Within LDA, the (100) facet of Ir2Mg2Sr (I4/mmm, no. 139) (13.1 Å slab) is found to have a WF of 3.93 eV.